Computed values

crystal	symmetry	case	functional	remark	energy of the lowest plasmon for the best-conducting or the mean polarisation [eV]
Li4CuZnSi2	#122	-	r2SCAN, for the best-conducting or the mean polarisation	-	1.74
NbSiSe	#129	-	r2SCAN, for the best-conducting or the mean polarisation	above a zero of ε1 at 1.12 eV that is too damped to count	19.93
Mg2Hg	#180	-	r2SCAN, for the best-conducting or the mean polarisation	-	9.77
Zr9S2	P21/c	wavelength: 633, thickness: 10	PBEsol, for the best-conducting or the mean polarisation	-	17.87
Sn3S4	#221	-	r2SCAN+rVV10, for the best-conducting or the mean polarisation	above a zero of ε1 at 1.84 eV that is too damped to count	17.31
Mg3Pt4In8	#221	-	r2SCAN+rVV10, for the best-conducting or the mean polarisation	-	12.27
InSn4Sb5	#160	-	r2SCAN+rVV10, for the best-conducting or the mean polarisation	above a zero of ε1 at 0.57 eV that is too damped to count	14.38
Ba2C6F3	#164	-	r2SCAN, for the best-conducting or the mean polarisation	-	2.38
La4Ir6O19	I23	wavelength: 633, thickness: 10	PBEsol, for the best-conducting or the mean polarisation	above a zero of ε1 at 1.33 eV that is too damped to count	21.08
Co2AlSi	Fm-3m	-	r2SCAN, for the best-conducting or the mean polarisation	above a zero of ε1 at 1.44 eV that is too damped to count	22.81
Ba2Pd	I41/amd	-	r2SCAN, for the best-conducting or the mean polarisation	above a zero of ε1 at 0.61 eV that is too damped to count	6.39
Sr7LaSi16	#191	-	r2SCAN+rVV10, for the best-conducting or the mean polarisation	-	2.53
BiTe	R-3m	-	r2SCAN+rVV10, for the best-conducting or the mean polarisation	-	5.44
BaMg2Ag4	#139	-	r2SCAN, for the best-conducting or the mean polarisation	-	7.67
ZnSc8Ti9N18	#166	-	r2SCAN, for the best-conducting or the mean polarisation	-	1.82
PdAlO2	#166	-	r2SCAN, for the best-conducting or the mean polarisation	above a zero of ε1 at 2.38 eV that is too damped to count	3.23